Calculated properties

At the PBE level, neutral interstitial N in Ge₃Si₃N₈ (Imm2, #44) (28-site supercell, all Δμ = 0 relative to the elemental phases) shows an energy of formation of 4.6 eV.

According to PBEsol, the neutral S vacancy (site 1 of 2) in Ge₅S₂Te₃ (Cm, #8) (30-site supercell, all Δμ = 0 relative to the elemental phases) has an energy of formation of 2.3 eV.

According to PBEsol, neutral antisite B on the Al sublattice in BAlP₂ (R3m, #160) (28-site supercell, all Δμ = 0 relative to the elemental phases) has an energy of formation of 0.0 eV.

According to PET-OMat-S (machine-learned potential), neutral interstitial Si in β-ZrSi (24-atom supercell, Si-rich conditions) has an energy of formation of 4.0 eV.

According to PBEsol, a neutral Sb-on-Ga antisite (next to 4 As) in Ga2AsSb (R3m) (32-atom cell, from the pure elements) has an energy of formation of 1.8 eV.

At the PET-MAD-S 1.6 (machine-learned potential) level, neutral antisite In on the Ga sublattice (site 2 of 2) in In₂Ga₂AlAs₅ (Cm, #8) (30-site supercell, all Δμ = 0 relative to the elemental phases) shows an energy of formation of 0.1 eV.

At the PBE level, a neutral As vacancy (site 4 of 6) in Zr2As3P (Pm) (24-atom cell, from the pure elements) shows an energy of formation of 2.4 eV.

According to r2SCAN, the neutral As vacancy in NaZnAs (P4/nmm, #129) (24-site supercell, all Δμ = 0 relative to the elemental phases) (remark: doubtful) has an energy of formation of 2.7 eV.

According to PET-OMat-S+D3(BJ) (machine-learned potential), the neutral Cu interstitial in Mo₂Se₃Te (P3m1, #156) (24-site supercell, all Δμ = 0 relative to the elemental phases) has an energy of formation of 1.4 eV.

According to PBE, the neutral N vacancy (site 6 of 8) in In₂GaAlN₄ (Cm, #8) (32-site supercell, all Δμ = 0 relative to the elemental phases) has an energy of formation of 2.5 eV.

According to r2SCAN, the neutral Fe vacancy in L10 NiFe (P4/mmm, #123) (32-atom supercell, Ni-rich conditions) (remark: doubtful: it includes the strain energy of another functional's geometry) has an energy of formation of 1.7 eV.

At the PBE level, the neutral Ga vacancy in AlGaN₂ (P4̄m2, #115) (32-site supercell, all Δμ = 0 relative to the elemental phases) (remark: doubtful: it includes the strain energy of another functional's geometry) shows an energy of formation of 6.5 eV.

At the r2SCAN level, neutral interstitial Na in ferroelectric NaNO₂ (32-site supercell, all Δμ = 0 relative to the elemental phases) (remark: doubtful) shows an energy of formation of -0.2 eV.

At the MACE-MPA-0 (machine-learned potential) level, the neutral Ca vacancy in rocksalt CaTe (32-atom supercell, Te-rich conditions) shows an energy of formation of 0.6 eV.

According to rev-vdW-DF2, neutral interstitial Se in WSeS (C2/m, #12) (24-site supercell, all Δμ = 0 relative to the elemental phases) (remark: doubtful: it includes the strain energy of another functional's geometry) has an energy of formation of 3.4 eV.

At the LDA level, the neutral Li interstitial in WMoS₄ (R3m, #160) (24-site supercell, all Δμ = 0 relative to the elemental phases) (remark: doubtful: it includes the strain energy of another functional's geometry) shows an energy of formation of -0.6 eV.